Simulation summary

ωB97M-V without VV10//ωB97X-D3(BJ) run on gaseous Nb(OH), name: hydroxoniobium (remark: not checked against measurements) finished: mean electronic polarisability at zero frequency = 13.3 Å^3
r2SCAN on r2SCAN+rVV10 geometries run on bare (100) face of TiN, C atom (bonded to 3 H and C) of intact adsorbed BuSH, at a coverage of 0.86/nm² (remark: the hole is probably overscreened in this small cell) finished: q_Bader(C) with the core hole (hole charge included) = -1.18 e, core-hole-induced increase in the adsorbate's Bader electron count (overestimates CT) = 0.58